DFT results

| Formula | Case | Functional | ¹⁴N A-tensor eigenvalue of smallest magnitude [MHz] | ¹⁴N principal hyperfine coupling constant (middle by magnitude) [MHz] | ¹⁴N hyperfine A-tensor eigenvalue with the largest absolute value [MHz] | Part of the ¹⁴N hyperfine constant a_iso due to core-electron spin polarization [MHz] |
|---|---|---|---|---|---|---|
| β-trisilicon tetranitride | Fe(i) center, charge -2, spin 1, about Cs symmetry, nucleus: N with 3 Si at 1.75 to 1.79 Å, 2.45 Å from the atom with the most spin | HSE06 | 1.46 | 1.49 | 3.20 | -0.12 |